Hf3Zr2S8Te2, sheet
functional: DFT-LDA
electron affinity χ: 5.32 eV

indium aluminum antimonide InAlSb2 [P-4m2], (100) face, film thickness 11.2 Å
functional: PBEsol+D3
electron affinity χ: 3.97 eV

InGaSTe [P-3m1], 2D sheet, number of layers: 1
functional: HSE06+D3
remark: doubtful
electron affinity χ: 4.63 eV

titanium chloride TiCl2 [R3m], 2D sheet, number of layers: 1
functional: r²SCAN+rVV10
electron affinity χ: 3.34 eV